Calculated properties

| compound | method | shortest adsorbate-to-substrate O–Cu bond distance [angstrom] | shortest adsorbate-to-substrate C–Cu bond distance [angstrom] | longest O-C bond length in the adsorbate [angstrom] | longest carbon-carbon bond length in the adsorbate [angstrom] | longest C-F bond length in the adsorbate [angstrom] |
|---|---|---|---|---|---|---|
| CF3C(O)CC(O)CF2O(ads) on Cu(111) | rev-vdW-DF2 | 1.98 | 2.06 | 1.35 | 1.56 | 1.38 |